orthorhombic BaLaCu₂O₄ (space group #51)
functional: HSE06
cell volume per atom: 15.6 A^3/atom